First-principles data

We ran rev-vdW-DF2 on Al(NMe2)3 adsorbed on bare Mo(110) (coverage 0.89 per nm², intact) (remark: the same calculation in r2SCAN+rVV10 missed its lab check; counts from the monomer, though the vapour can be largely dimers) and found that its adsorption energy, defined as E(adsorbate/surface) − E(surface) − E(free adsorbate) is -3.13 eV.
We ran HSE06 on r2SCAN+rVV10 geometries on defective TiO2 (structure type α-PbO2) with 1 O missing and 2 Ti substituted by B in 12 f.u. (lowest arrangement found, stress-free, space group P1) (remark: not checked against measurements; the α-PbO2-type cell's phonons weren't tested) and found that its calculated E_g is 4.3 eV.
When gaseous GaI is calculated with ωB97M-V//PBE0-D3(BJ), the ground-spin-state multiplicity is 1.
We ran PBE0-D3(BJ)//ωB97X-D3(BJ) on gaseous MoCp⁻ (septet, anion of: (cyclopentadienyl)molybdenum) and found that its electronic energy of the triplet relative to the septet is 0.77 eV.
When an O atom (neighbours In at 2.11 Å (which has 5 O), In at 2.25 Å (6 O), In at 2.27 Å (6 O), In at 2.39 Å (6 O)) in amorphous InGaZnO4 (cooled at 270 K/ps) (defect-free, quenched sample 3) is calculated with r2SCAN (remark: not checked against measurements; a learned potential made the glass), the O 1s binding energy shift in the initial-state approximation, relative to the O mean in the pristine film is 0.00 eV.
When the surface step Co(CH2CHCH2)(CO)3* + H* ⟶ Co(CO)3* + CH3CHCH2* on CoSi2(111) terminated by Si is calculated with harmonic transition-state theory on rev-vdW-DF2 (remark: this method missed its lab check on barriers; an adsorbed state has a lower form, perhaps behind a barrier; the path may rise further; a lower path, on which other bonds change too, may exist; only an estimate, as no saddle converged), the log₁₀(k_1/s⁻¹), forward step, per site with θ = 1 for each adsorbed reactant, T = 200 °C is 2.8, the log₁₀(k_1/s⁻¹), forward step, per site with θ = 1 for each adsorbed reactant, T = 300 °C is 4.5 and the log₁₀(k_1/s⁻¹), forward step, per site with θ = 1 for each adsorbed reactant, T = 400 °C is 5.7.
When a Zn atom (bonded to 4 O; 3.57 Å from the defect) at an O vacancy (charge +2; the missing O was bonded to 2 In and 2 Zn; nearest metals In at 2.2 Å, Zn at 2.3 Å, Zn at 2.4 Å, In at 2.6 Å and Zn at 3.4 Å) in amorphous indium-zinc oxide (1:2 In:Zn) is calculated with LAK on r2SCAN geometries (remark: such values missed their lab check; a learned potential made the glass; includes a lasting rearrangement of the glass), the ⁶⁷Zn C_Q is -26.6 MHz.
We ran B3LYP-D4/C-PCM on the first transition state in the aqueous cleavage of the In-O bond of In(OH)2(H2O)-OGa(OH)2(H2O) (a cluster model of an oxide of In, Ga, Zn or Sn, such as IGZO or ITO) by HF (3 further explicit waters, etchant at 1 mol/L, a path on which the metal first binds the new group; at this point: In-F forms and In-O breaks) and found that its r(In–O_leaving) is 2.165 Å, its imaginary-mode frequency ν_i (magnitude) is 118 cm^-1, its length of the forming In–F bond is 2.601 Å and its ∠(incoming group···central atom–leaving group) is 82 deg.
We ran B3LYP-D4/C-PCM on the first transition state in the aqueous cleavage of the Si-O bond of Si(OSiH3)2(CH3)-OSiH3 (a cluster model of a low-k organosilicate) by HF with HCl (3 further explicit waters, etchant at 1 mol/L, its parts already together, associative path; at this point: Si-F forms and 3 H transfers) and found that its r(Si–O_leaving) is 1.644 Å, its imaginary-mode frequency ν_i (magnitude) is 141 cm^-1, its length of the forming Si–F bond is 2.088 Å and its ∠(incoming group···central atom–leaving group) is 84 deg.
When the aqueous conversion of [Ta(C3H2O4)(C3H3O4)(OH)2(H2O)] (octahedral, singlet, ligand bound by 3 carboxyl O, protonated at carboxyl O) to [Ta(C3H2O4)(C3H3O4)(OH)2] (octahedral, singlet, ligand bound by 4 carboxyl O, protonated at carboxyl O) (balanced by liquid water; ligand, in any protonation state: malonate) is calculated with ωB97M-V/SMD//B3LYP-D4 with 12 explicit outer waters and a learned potential's vibrations (remark: not checked against measurements; unsure by about 10 kJ/mol), the standard Gibbs energy change (ΔG°, 25 °C) is 17.0 kJ mol⁻¹.
When the Cl-loss channel forming WSCl3⁻ in DEA to gaseous WSCl4 is calculated with r2SCAN-D4//ωB97X-D3(BJ) (remark: not checked against measurements), the thermochemical threshold at 0 K is 0.77 eV.
When a Zn atom (neighbours O at 1.95, 2.01, 2.03 and 2.15 Å; nearest metal Zn at 2.79 Å; 3.93 Å from the defect) at interstitial H (charge 0; as H on metal; nearest metals Zn at 1.7 Å, Zn at 1.7 Å, Zn at 2.4 Å, Zn at 2.7 Å and Zn at 2.8 Å) in amorphous indium-zinc oxide (1:5 In:Zn) is calculated with LAK on r2SCAN geometries (remark: a learned potential made the glass; the isotropic part lacks core polarization; this form is never the stable one in HSE06), the ⁶⁷Zn isotropic hf coupling is -7.9 MHz, the principal ⁶⁷Zn hyperfine coupling constant of smallest magnitude is -6.1 MHz, the ⁶⁷Zn HFC tensor principal value of intermediate magnitude is -8.0 MHz and the largest-magnitude principal value of the ⁶⁷Zn hyperfine tensor is -9.6 MHz.
We ran RPBE on an N-Ga2Al dangling bond near the polar Al0.25Ga0.75N/Si3N4 interfaces (1.0 Å into the Al0.25Ga0.75N from interface 2, the N face, (000-1), of Al0.25Ga0.75N against Si3N4, total charge 0, reaction: N• + H2 → N-H + H) (remark: one path at one site in one model; the bonds that change differ from those named; the released atom ends up bonded, not free; an end point may not be fully relaxed; more than one step, with one saddle converged; the path dips below its end; not checked against measurements) and found that its barrier height for the reverse reaction is 0.56 eV.
When a Hf atom (bonded to 6 O at 1.96 to 2.47 Å; 3.4 Å from the defect's centre; 1.0 Å into the amorphous HfO2 from the interface) at an O vacancy with added NH (charge +2; 1.3 Å into the amorphous In2O3 from the interface) in a stack of amorphous HfO2 on an amorphous In2O3 substrate is calculated with HSE06 ΔSCF (remark: atoms' shifts narrowly missed their lab check; one small model of the interface; includes a wider rearrangement of the stack; the frozen core made Hf's shifts 21% too large in test molecules), the Hf 4f core-level shift (CLS) referenced to the same atom in the defect-free cell is 0.24 eV.
We ran HSE06 on a nitrogen antisite on the silicon site in β-Si3N4 in P6_3/m, #176 (charge 0, spin 1/2, about C1 symmetry, nucleus: Si with 4 N at 1.71 to 1.85 Å, 2.99 Å from the atom with the most spin) (remark: the isotropic part lacks core polarization) and found that its Fermi-contact hyperfine coupling a for silicon-29 is -13.2 MHz and its axial component b of the ²⁹Si hyperfine tensor (A∥ = a + 2b) is -1.77 MHz.
We ran ωB97M-V//ωB97X-D3(BJ) on the gas-phase dissociative ionization e⁻ + SiMe(NC4H8) → SiMe⁺ + NC4H8 + 2 e⁻ (ligand: pyrrolidino) (remark: not checked against measurements) and found that its thermochemical threshold at 0 K is 10.81 eV.
We ran rev-vdW-DF2 on Ta(NH) adsorbed on N-terminated ε-TaN(10-11) and found that its shortest Ta–N bond length between adsorbate and surface is 2.01 Å, its shortest Ta(adsorbate)–Ta(surface) bond length is 2.69 Å, its shortest N–Ta bond length between adsorbate and surface is 2.15 Å, its Ta–N bond length in the adsorbate is 2.03 Å and its N–H bond length in the adsorbate is 1.03 Å.
We ran HSE06-D3(BJ)//r2SCAN+rVV10 on the etch step (*Ge)2(*SiF)SiF + HF(g) → (*Ge)(*SiF)SiF2 + *GeH (HF breaking the Si-Ge back bond; Ge in place of two of the site's Si neighbours) on F/Si(100)-(2×1) with F-Si-Si-F dimers (1.18 nm² cell) (remark: r2SCAN+rVV10 missed its lab check on barriers) and found that its activation energy E_a with respect to the adsorbed reactant state is 1.57 eV, its relative TS energy (separated reactants = 0) is 1.26 eV and its energy barrier for the reverse reaction is 1.71 eV.
We ran CCSD(T)//PBE0-D3(BJ) on the gas-phase reaction GaF3(PMe3) → GaF3 + PMe3 and found that its DH_298 (bond dissociation enthalpy) is 156.9 kJ mol⁻¹.
When a nitrogen atom occupying an oxygen lattice site in wurtzite ZnO in P6_3mc, #186 (charge 0, spin 1/2, about Cs symmetry, nucleus: O with 4 Zn at 1.97 to 1.99 Å, 3.16 Å from the atom with the most spin, mean of 2 alike) is calculated with HSE06 (remark: its structure isn't quite that of the measured centre), the p contribution to the site's PAW-sphere spin magnetisation is 0.025 electrons.
When an iron atom occupying a tin lattice site in rutile SnO2 in P4_2/mnm, #136 (charge -1, spin 5/2, about D2h symmetry, nucleus: Sn with 6 O at 2.03 to 2.08 Å, 3.69 Å from the atom with the most spin, mean of 8 alike) is calculated with r2SCAN on HSE06 geometries, the site spin magnetisation (Voronoi-cell integration) is 0.003 electrons.
We ran rev-vdW-DF2 on SiClF2 adsorbed on Si-terminated tetragonal WSi2(112) (remark: this method missed its lab check) and found that its E_form using HF, SiH4, HCl and H2 gases as references is -4.26 eV.
When the initial uptake of MoCl5 after the inhibitor trichloro(propyl)silane (100 Pa; a layer with a one-molecule gap in each cell wherever it stays) on bare Mo(110) vs. a-SiO2 (4.1 OH/nm²) (precursor at 10 Pa) is calculated with transition-state theory on rev-vdW-DF2//r2SCAN+rVV10 (no better than guessing on published processes) (remark: this method missed its lab check on sticking probabilities; first steps on ideal surfaces, not a film's selectivity; one patch of a glass that a learned potential made; the slab has a lower form; this approach missed its lab check on selectivity; uptake on Mo(110) may be too high; uptake on SiO2 may be too low), the log10 of the ratio of the uptake rate on Mo(110) to that on SiO2 at 250 °C is 2.0.
When C at the Σ13 (31-40) symmetric tilt grain boundary about [0001] in hcp Ru (most stable interstitial site, one solute atom per 0.83 nm²) is calculated with r2SCAN (remark: this method missed its lab check), the energy change on moving the solute from an interstitial site in bulk Ru to the segregation site is -1.23 eV.
When an In atom (neighbours O at 2.03, 2.10, 2.25 and 2.26 Å; H at 1.85 Å; nearest metal Zn at 3.10 Å; 1.85 Å from the defect) at an O vacancy holding one H (charge +1; as H on metal; the missing O was bonded to 3 In and 1 Zn; nearest metals In at 1.9 Å, In at 2.5 Å, In at 2.5 Å, Zn at 2.6 Å and In at 3.3 Å) in amorphous InGaZnO_x (In/Ga/Zn molar ratio 5/1/3) is calculated with r2SCAN (remark: not checked against measurements; a learned potential made the glass; includes a lasting rearrangement of the glass; without the cell's charged background, about 0.2 eV higher per unit of positive charge; with the core hole its sign may differ), the In 1s binding energy shift in the initial-state approximation, relative to the In mean in the pristine film is 0.37 eV and the initial-state contribution to the In 1s binding energy shift, referenced to the same atom with no defect present is 0.12 eV.
When the gas-phase reaction Bi(OiPr)3 + NH3 → Bi(NH2)(OiPr)2 + iPrOH is calculated with transition-state theory on PBE0-D3(BJ) (remark: not checked against measurements; the saddle lies below the separated products; the barrier from the reactants' complex may be much higher), the decadic logarithm of the rate per molecule (s⁻¹) at T = 200 °C with 100 Pa of the co-reactant is -1.1, the decadic logarithm of the rate per molecule (s⁻¹) at T = 300 °C with 100 Pa of the co-reactant is -0.5 and the decadic logarithm of the rate per molecule (s⁻¹) at T = 400 °C with 100 Pa of the co-reactant is 0.1.
We ran ωB97M-V//ωB97X-D3(BJ) on the unimolecular decomposition ZnCl(NiPr2)⁻ → Cl⁻ + Zn(NiPr2) in vacuum (remark: not checked against measurements) and found that its reaction energy for dissociation at 0 K is 1.51 eV.
When the reaction SiF3-OSi(CH3)3 + HF2⁻ (aqueous Si–O cleavage, cluster model for silylated oxides or low-k films) (3 further explicit waters, etchant at 1 mol/L, associative path) is calculated with ωB97M-V/SMD//B3LYP-D4 (remark: this method missed its lab check), the ΔG_RC relative to isolated reactants (T = 25 °C) is 29.8 kJ mol⁻¹, the Gibbs free energy of the first intermediate (adduct) relative to the separated reactants at 25 °C is -11.3 kJ mol⁻¹, the relative free energy ΔG of transition state 2 (Si–F bond making accompanied by 4 H transfers) at 25 °C with the separated reactants taken as zero is 14.5 kJ mol⁻¹, the Gibbs free energy change from the separated reactants to the second intermediate, an adduct, at 25 °C is -33.5 kJ mol⁻¹, the free energy of the third transition state (Si-O bond breaking) with respect to the isolated reactants at 25 °C is -6.9 kJ mol⁻¹ and the Gibbs free energy change from the separated reactants to the product complex at 25 °C is -29.5 kJ mol⁻¹.
We ran PW6B95-D3(BJ)//ωB97X-D3(BJ) on the gas-phase formation of AlH(CH3)Cl and SiCl3CH3 from AlH(CH3)2 and SiCl4 via ligand exchange (remark: not checked against measurements) and found that its enthalpy change from reactants to products at 298 K is -99.3 kJ mol⁻¹.
When the reaction Y(acac)* + Hacac(g) → Y(acac)2* + H* (on O) at a top Y atom (originally bonded to 5 O) on bare bixbyite Y2O3(111) (1.94 nm² cell) is calculated with RPBE//r2SCAN+rVV10 (remark: not checked against measurements; a state may be metastable), the reaction energy for uptake of the ligand is -0.62 eV.
When the reaction SiC* → C* + Si* on Si-terminated Mo3Si(110) is calculated with r2SCAN+rVV10//rev-vdW-DF2 (remark: the same calculation in rev-vdW-DF2 missed its lab check), the barrier height from the adsorbed reactant to the transition state is 0.95 eV.
We ran optB88-vdW//PBE0-D3(BJ) on the gas-phase reaction Zr(CH3O)(MeCp)2(CH3) → Zr(HCHO)(MeCp)2 + CH4 (remark: not checked against measurements) and found that its molar enthalpy of reaction at 298 K is 80.2 kJ mol⁻¹.